First-principles data

* zinc-blende GaAs (F-43m), H on As's site, neutral, H relaxed off the site, like an interstitial beside a vacancy: r2SCAN (remark: rough, as an atom is too loosely held to be harmonic) longitudinal spring constant between hydrogen and its nearest gallium atom among the neighbors of its relaxed and initial positions 10.8 eV/Å², H–Ga bond-stretching force constant k (2nd–3rd closest Ga among the neighbours of H and of its original site) 0.0 eV/Å², stretching constant k(H–Ga) for the 4th nearest Ga among atoms neighboring H or its starting site -0.6 eV/Å², longitudinal force constant between H and each of the 2 nearest As atoms neighboring it or its starting site 0.7 eV/Å²